Calculated properties

Sc3Se (Cmcm), (001) surface, 12.7 Å film; DFT-HSE06; calculated energy gap 0.0 eV
RhSi<sub>2</sub> (No. 64); DFT-PBEsol (remark: doubtful); DOS near E<sub>F</sub> (about ±0.4 eV) 0.326 states/eV per atom
InTi<sub>5</sub> (No. 65); DFT-PBEsol; lowest zone-centre optic mode frequency (negative when imaginary) 139.0 cm^-1
CaMgP (No. 139), V<sub>P</sub><sup>×</sup> defect, 30-atom supercell; DFT-r2SCAN; calculated gap between the highest occupied and lowest unoccupied levels 0.000 eV
Bi<sub>2</sub>MgSr<sub>2</sub> (No. 36), (1 1 0) slab, 14.1 Å slab; DFT-HSE06; E<sub>vac</sub> − E<sub>CBM</sub> 2.4 eV
MgPb<sub>7</sub>Se<sub>8</sub> (No. 2), Pb<sub>Se</sub><sup>×</sup> defect (site 3 of 4), 32-atom supercell; HSEsol; calculated max. energy gap near E<sub>F</sub> 0.257 eV; calculated gap between the highest occupied and lowest unoccupied levels 0.257 eV; total magnetization of the cell 2 μ_B; largest local spin magnetic moment μ<sub>spin</sub> 0.392 μ_B
AgGe<sub>4</sub>La<sub>2</sub>Pd<sub>3</sub> (No. 21), Ga<sub>Ge</sub> defect (site 1 of 3), 1/12 substitution; rev-vdW-DF2; DOS near E<sub>F</sub> (about ±0.4 eV) 0.481 states/eV per atom
PPt<sub>8</sub>Y<sub>2</sub> (No. 8), O<sub>i</sub><sup>×</sup> defect, 33-atom supercell; DFT-PBEsol; DOS near E<sub>F</sub> (about ±0.4 eV) 0.437 states/eV per atom